Calculated properties

ωB97X-D3(BJ) run on the gas-phase oxidative addition Cu(hfac) + N2H4 → Cu(hfac)(NH2)2, hfac: hexafluoroacetylacetonate finished: q(Cu) (Hirshfeld, reactant 1) = 0.47 e, N-N bond length (reacting bond, second reactant) = 1.42 angstrom, Mayer bond order for the N-N bond of the second reactant that undergoes reaction = 1.08, Hirshfeld partial charge on N at the reaction site of the second reactant = -0.23 e